Simulation summary

formula  symmetry  case  theory  remark  magnetic moment [μ_B/atom]
FeRh₂Al₈  -  (001)-cut slab, thickness ≈ 11 Å, indices referred to the ordered cell  r2SCAN  not the ground state  0.09
FePd₂Ni₆  C2/m, monoclinic  (010) surface, 5.3 Å thin film  HSE03  -  1.08
Co₂Pt  I4/mmm, tetragonal  -  PBEsol+SOC  -  1.23
RuNi  P3m1, trigonal  (112̄0) surface, 5.2 Å thin film  HSEsol  -  1.17
MgMnP  P4/nmm  -  PBEsol  -  0.54
Ti₇Co₆  R3̄m, rhombohedral  (101̄1) surface, 4.2 Å thin film  PBEsol  -  0.24
CoPtNi₂  I4/mmm, tetragonal  (100) surface, 5.4 Å thin film  r2SCAN  -  1.00
CoPt₄Ni  P4/mmm, tetragonal  -  AM05  -  0.65
Li₂OsCl₆  R3̄, rhombohedral  nanosheet, 2-layer  HSE06  -  0.22
Mn2AsSb  P-6m2  (11-20) surface, 3.7 Å film  HSE06  -  2.00
MnFe₂Ni₂  R3̄m, rhombohedral  -  PBEsol  -  1.48
rock-salt NpTe  -  (110) surface, 12.9 Å thin film  PBEsol  doubtful  2.32
Hf7CrZn4N4  Cm  -  PBEsol  -  0.06
MoTlO₄  Cmmm, orthorhombic  -  LAK  -  0.17
TaCo₂Ni  I4̄m2, tetragonal  (100) surface, 9.0 Å thin film  HSE06  -  0.79
Fe4PtPd2Ni3  P4mm  (110) surface, 7.4 Å film  r2SCAN  -  1.55